Crystal & Symmetry & System & expt. & Theory & Remark & Result \\
\hline
BaTiBi3 & P63/mmc & Rb substituting for Ba, 1 in 6 & - & BLYP & doubtful: it includes the strain energy of another functional's geometry & substitution energy 1.34 eV \\
Ag3Au2(0001) surface & R-3m & 11.8 Å thick layer & - & r2SCAN & - & mean distance to the nearest neighbour 2.896 Å; distance between the film's outermost nuclei 9.440 Å; shortest distance between two atoms 2.887 Å \\
Ga3Pt2La2Ge3 & C2 & - & - & LDA & doubtful: it includes the strain energy of another functional's geometry & energy of mixing from LaPtGa3 and LaPtGe3 in the I4mm structure -27.37 meV/atom \\
Mg2Al3GaTe8 & C2 & - & - & LDA & doubtful: it includes the strain energy of another functional's geometry & energy of mixing from MgGa2Te4 and MgAl2Te4 in the I-4 structure 1.714 meV/atom \\
Hf2B3 & Cmcm & - & - & PET-MAD-S 1.6 (machine-learned potential) & without LO-TO splitting & highest zone-center phonon frequency 765 cm-1 \\
PtCoFe14 & Pm-3m & neutral platinum on the iron site (Pt_{Fe}) (site 3 of 3), pure-element reservoirs, 32-atom supercell & - & SevenNet-l3i5 (machine-learned potential) & - & formation energy -1.42 eV \\
Au2Ni & - & thin (001)-oriented layer, thickness ≈ 13 Å, Pd substituted for the outermost Au & - & r2SCAN & doubtful & work function 4.58 eV \\
ordered In0.5Ga0.5Se & P3m1 & isolated sheet, 2L & - & rev-vdW-DF2 & - & ionization energy 5.87 eV \\
Fe4MoHf & F-43m & neutral molybdenum on the hafnium site (Mo_{Hf}), pure-element reservoirs, 24-atom supercell & - & LDA & doubtful: it includes the strain energy of another functional's geometry & formation energy 0.81 eV \\
K2NiF4-type Ca2SiO4 & I4/mmm & (100) surface, 8.9 Å film & - & PBEsol+D3(BJ) & - & electron affinity 1.57 eV \\
Na2H4NiSe2O10 & P-1 & Nb substituting for Se, 1 in 4 & - & PBEsol & doubtful: two programs disagree under PBEsol & substitution energy -5.42 eV \\
Mg2BaGe2 & I4/mmm & - & - & HSE06 & doubtful: it includes the strain energy of another functional's geometry & formation energy -0.52 eV/atom \\
ZnAu2Pd9 & P4/mmm & platinum substituting for palladium (Pt_{Pd}) (site 2 of 4), site fraction 1/36 & - & r2SCAN & - & density of states within about 0.4 eV of the Fermi level 0.986 states/eV per atom \\
Zr5Si4 & P6_3/mcm & neutral zirconium-site vacancy (V_{Zr}) (7-fold site), 36-atom cell, Si-rich growth conditions & - & HSE06 & doubtful: it includes the strain energy of another functional's geometry & formation energy 2.62 eV \\
La2Ir3ZnGe4 & C222 & neutral Ge vacancy (site 1 of 3), 30-atom cell & - & r²SCAN+SOC & - & density of states within about 0.4 eV of the Fermi level 0.489 states/eV per atom \\
VNiGa & P63/mmc & (11-20) surface, 8.2 Å film & - & HSEsol+SOC & doubtful: it includes the strain energy of another functional's geometry & surface energy 2.14 J/m2 \\
IrRb4O4 & I4/m & - & - & r2SCAN & not the ground state; doubtful & hole mass (harmonic mean over directions) 5.682 m_e \\
Mg2Ga3AlO8 & R3m & neutral O vacancy (next to 1 Al and 3 Ga), 28-atom cell & - & LDA & - & calculated widest gap near the Fermi level 1.043 eV; calculated gap between filled and empty levels 1.043 eV \\
silver antimonate (AgSbO3) & C2/m & - & AgSbO3 (phase not stated): band gap 2.58 eV & optB88-vdW & - & calculated widest gap near the Fermi level 0.341 eV; calculated gap between filled and empty levels 0.341 eV \\
Zn3Rh2Y3 & P-62m & - & - & PBEsol & - & density of states within about 0.4 eV of the Fermi level 0.734 states/eV per atom \\
CoTi(001) surface & Cmcm & 4.0 Å thick layer & - & PBEsol & - & work function 4.13 eV \\
Pb3BeS4 & P-43m & - & - & MACE-MPA-0 (machine-learned potential) & - & formation energy -0.44 eV/atom \\
beta-CuCNS & P6_3mc & zinc substituting for copper (Zn_{Cu}), site fraction 1/8 & - & PBEsol+D3(BJ) & doubtful: it includes the strain energy of another functional's geometry & substitution energy 1.29 eV \\
Mg2CuAl & P4mm & (110) surface, 6.4 Å film & - & MACE-MPA-0 (machine-learned potential) & - & surface energy 0.77 J/m2 \\
Al2GaAsSb2 & P3m1 & tin substituting for aluminum (Sn_{Al}) (site 1 of 4), site fraction 1/16 & - & HSE06 & - & calculated gap between filled and empty levels 0.000 eV \\
CeIrGe3 & I4mm & (100) surface, 8.7 Å film & - & PBEsol & - & mean distance to the nearest neighbour 2.547 Å; distance between the film's outermost nuclei 7.005 Å; shortest distance between two atoms 2.365 Å \\
RhLiSe2(10-10) surface & P-3m1 & 6.5 Å thick layer & - & AM05 & doubtful: the gap is so narrow that the bands may be crossed or inverted & calculated smallest direct gap 0.209 eV \\
Ta2ThO7 & C2/m & fluorine substituting for oxygen (F_{O}) (site 1 of 7), site fraction 1/28 & - & BEEF-vdW & doubtful: it includes the strain energy of another functional's geometry & substitution energy 0.73 eV \\
InHgPSe(11-20) surface & R3m & 8.4 Å thick layer & - & HISS & - & calculated smallest direct gap 1.996 eV \\
Na3MoCl6 & P-31c & - & - & r2SCAN & - & largest spin moment on one atom 2.292 μB \\
AuAg2Pd4 & C2 & - & - & v2-sregTM & - & calculated band gap 0.00 eV \\
L10 CuNi & P4/mmm & - & - & LDA & - & density of states within about 0.4 eV of the Fermi level 1.572 states/eV per atom \\